Calculated properties

Crystal  Functional  Remark  Adsorption free energy in the harmonic approximation at 200 °C and 10 Pa [eV]  Adsorption free energy in the harmonic approximation at 300 °C and 10 Pa [eV]  Adsorption free energy in the harmonic approximation at 400 °C and 10 Pa [eV]
Mo(C6H6)2 adsorbed on the Mo (110) facet  r²SCAN+rVV10//rev-vdW-DF2  the same calculation in rev-vdW-DF2 missed its lab check on binding energies  -1.13  -0.88  -0.64
CH3OH adsorbed on Ru(10-15)  RPBE//rev-vdW-DF2  the same calculation in rev-vdW-DF2 missed its lab check on binding energies  0.77  1.01  1.24
cyclo-C(CHCH3)CHCHCHCH adsorbed on Ir(211)  RPBE//rev-vdW-DF2  the same calculation in rev-vdW-DF2 missed its lab check on binding energies  -0.63  -0.32  -0.01
CH3F adsorbed on Mo/Si-terminated tetragonal MoSi2(110)  optB88-vdW//rev-vdW-DF2  the same calculation in rev-vdW-DF2 missed its lab check on binding energies  0.61  0.82  1.02
TiF3 adsorbed on C54-TiSi2(111) with Si termination  RPBE//rev-vdW-DF2  the same calculation in rev-vdW-DF2 missed its lab check on binding energies  0.12  0.37  0.61
CH3C(CH3)O adsorbed on Al-terminated γ-TiAl(110)  optB88-vdW//rev-vdW-DF2  the same calculation in rev-vdW-DF2 missed its lab check on binding energies  -0.27  0.02  0.31
RhCl(CO)2 adsorbed on the Rh (111) facet  rev-vdW-DF2  this method missed its lab check on binding energies  -2.17  -1.88  -1.60
CH3F adsorbed on Mo/N-terminated β-Mo2N(001)  r²SCAN+rVV10//rev-vdW-DF2  the same calculation in rev-vdW-DF2 missed its lab check on binding energies  0.47  0.68  0.88
CH2NCCH adsorbed on the Ni/Si-terminated NiSi(111) surface  optB88-vdW//rev-vdW-DF2  the same calculation in rev-vdW-DF2 missed its lab check on binding energies  -2.08  -1.76  -1.45
Cl* on Hf/N-terminated HfN(100)  RPBE//rev-vdW-DF2  the same calculation in rev-vdW-DF2 missed its lab check on binding energies; the program warned about an electronic state  -3.50  -3.30  -3.11
HF adsorbed on the Al/Co-terminated CoAl(110) surface  optB88-vdW//rev-vdW-DF2  the same calculation in rev-vdW-DF2 missed its lab check on binding energies  0.66  0.85  1.03
AlHCl2 adsorbed on Cu(111)  r²SCAN+rVV10//rev-vdW-DF2  the same calculation in rev-vdW-DF2 missed its lab check on binding energies  -0.64  -0.40  -0.16
Al(CH3)2Cl adsorbed on the Al/Rh-terminated RhAl(110) surface  r²SCAN+rVV10//rev-vdW-DF2  the same calculation in rev-vdW-DF2 missed its lab check on binding energies  -0.45  -0.17  0.11
Al(CH3CH(CH2)CH3)2(CH3O) adsorbed on Al-terminated Al3Ta(110)  RPBE//rev-vdW-DF2  the same calculation in rev-vdW-DF2 missed its lab check on binding energies; a bond is so stretched that an adsorbate may be little more than its pieces; some starts fell apart, so it may be short-lived  0.75  1.06  1.36
Si-terminated HfSi(210) slab with SiBr4 adsorbed (bulk axes b < c < a)  optB88-vdW//rev-vdW-DF2  the same calculation in rev-vdW-DF2 missed its lab check on binding energies  0.26  0.51  0.75
AlI3 on the Al-terminated (001) surface of θ-phase CuAl2  RPBE//rev-vdW-DF2  the same calculation in rev-vdW-DF2 missed its lab check on binding energies; some starts fell apart, so it may be short-lived  0.04  0.31  0.57